* GeMoO4 (space group P2/c): r²SCAN+U net magnetization 0.0 μB/atom
* Sr3Nb2O7 (space group Cmcm): r2SCAN net magnetization 0.0 μB/atom